Computed values

DFT-r2SCAN gives TlAlPAs (space group Cc) a m_h* (harmonic average over directions) of 0.148 m₀.

DFT-r2SCAN gives Heusler FeCo2Ge (space group Fm-3m) (+0.8% uniaxial strain along [111]) a mean atomic volume of 11.6 Å^3/atom.

PET-MAD-S 1.6+D3(BJ) (machine-learned potential) predicts that tantalum monophosphide (space group I41md) (-2.4% uniaxial strain along [110], other dimensions held) has a lowest optical-branch frequency at the BZ center (negative for an imaginary mode) of 138.9 cm^-1.

DFT-PBEsol gives Mn3FeAl6 (space group Amm2) a mixing enthalpy with respect to I4/mmm Fe2Al3 and I4/mmm Mn2Al3 of 6.688 meV per atom, a Poisson's ratio ν_H in the Hill approximation of 0.290, a v_L (polycrystal) of 7.056 km s⁻¹, a transverse elastic wave velocity in the polycrystal of 3.837 km s⁻¹ and a Debye temperature from elastic wave velocities of 547.8 K.

DFT-PBEsol gives TiPdZnAl (space group F-43m) an incompressibility of 146 GPa.

r²SCAN+D3(BJ)+SOC predicts that AgAlSiSe4 (space group I-4) has an E_f of -0.63 eV per atom.

DFT-PBEsol gives Cu2HgGeSe3Te (space group Cm) an E_f of -0.19 eV per atom.

DFT-r2SCAN gives TiRu2RhAl2 (space group Cmmm) (+1.2% uniaxial strain along [010]) a lowest optical-branch frequency at the BZ center (negative for an imaginary mode) of 132.9 cm^-1.

optB88-vdW gives BaMg2S3 (space group P-3m1) a mean atomic volume of 22.5 Å^3/atom.

SevenNet-l3i5 (machine-learned potential) gives NbVN (space group P4/nmm) an E_f of -0.85 eV per atom.

PET-OMat-S (machine-learned potential) gives PdSi2 (space group Fm-3m) (remark: without LO-TO splitting) a highest phonon wavenumber at q = 0 (without LO–TO splitting) of 239 cm^-1.

SG4 gives TaRh (space group P4/mmm) (remark: without LO-TO splitting) a highest phonon wavenumber at q = 0 (without LO–TO splitting) of 202 cm^-1.